{"compound": "Mg2B2O5", "space_group": "P21/c", "method": "GW (G0W0@r2SCAN)", "computed direct band gap [eV]": 8.98, "quasiparticle weight at the valence band maximum": 0.81, "QP weight at the CBM": 0.87}
{"compound": "MgNaBr2Cl", "space_group": "#63", "method": "r2SCAN meta-GGA", "computed direct band gap [eV]": 4.72}
{"compound": "K3GdB2O6", "space_group": "#58", "method": "HSE06 hybrid DFT", "computed direct band gap [eV]": 4.81}
{"compound": "yttrium indium molybdenum oxide YInMo2O8", "space_group": "#164", "method": "r2SCAN+U", "computed direct band gap [eV]": 3.34}
{"compound": "radium cobalt fluoride RaCoF6", "space_group": "#2", "method": "HSE06 hybrid DFT", "computed direct band gap [eV]": 3.78, "computed E_g (with SOC) [eV]": 3.77}
{"compound": "scandium chromium oxide Sc6CrO12", "space_group": "#148", "method": "HSE06 hybrid DFT", "computed direct band gap [eV]": 1.98, "computed E_g (with SOC) [eV]": 1.92}
{"compound": "strontium indium phosphide SrIn2P2", "space_group": "#194", "method": "HSE06 hybrid DFT", "computed direct band gap [eV]": 1.02, "computed E_g (with SOC) [eV]": 1.02}
{"compound": "RhCaIO6", "space_group": "#163", "method": "HSE06 hybrid DFT", "computed direct band gap [eV]": 3.69, "computed E_g (with SOC) [eV]": 3.42, "computed E_g^dir (with SOC) [eV]": 3.66}
{"compound": "HfTiO4", "space_group": "I41/a", "experiment": "HfTiO4 (orthorhombic, Pbcn): optical gap 3.42 eV (nanostructure, nanocrystalline sputtered film, allowed indirect transition, optical transmission)", "method": "GW (G0W0@r2SCAN)", "computed direct band gap [eV]": 5.47, "quasiparticle weight at the valence band maximum": 0.76, "QP weight at the CBM": 0.75, "computed E_g (with SOC) [eV]": 5.31, "computed E_g^dir (with SOC) [eV]": 5.47}
{"compound": "actinium silver mercury fluoride AcAgHg2F8", "space_group": "#119", "method": "HSE06 hybrid DFT", "computed direct band gap [eV]": 2.53, "computed E_g (with SOC) [eV]": 2.36, "computed E_g^dir (with SOC) [eV]": 2.36}
{"compound": "NaClF6", "space_group": "#12", "method": "HSE06 hybrid DFT", "computed direct band gap [eV]": 4.14, "computed E_g (with SOC) [eV]": 4.10}
{"compound": "K2TaBr6", "space_group": "P21/c", "method": "r2SCAN+rVV10", "computed direct band gap [eV]": 0.49, "computed E_g (with SOC) [eV]": 0.28}